[DD-PBE0 on HSE06 geometries] 4H-SiC, beryllium atom occupying a silicon lattice site adjacent to a chlorine atom occupying a carbon lattice site, 4H polytype, charge 0, spin 1/2, on the hexagonal site of C and the quasi-cubic site of Si, about C1 symmetry, nucleus: C with 4 Si at 1.83 to 1.90 Å, 1.83 Å from the atom with the most spin, the higher in isotropic coupling's size of 2 such: isotropic ¹³C hyperfine coupling constant = 25.4 MHz, anisotropic ¹³C HFC A_aniso (A∥ = A_iso + 2A_aniso) = 2.05 MHz, spin-up minus spin-down electron count in the atom's Voronoi cell = 0.031 electrons